Calculated properties

When LiSc (space group P4/nmm, no. 129) (P4/nmm order with 50% unlike pairs) is calculated with PET-OMat-S (machine-learned potential), the total energy with respect to the P4/nmm configuration with 17% unlike-atom pairs is 99.56 meV per atom.